Computed values

r²SCAN-L run on TlPtAsO6 (P312) finished: computed Eg (direct) = 0.746 eV
optB88-vdW run on NbMo (Fd-3m) finished: density of states N(E) averaged over approximately EF ± 0.2 eV = 0.645 states/eV per atom, mean carrier speed at the Fermi energy = 7.935 10⁵ m/s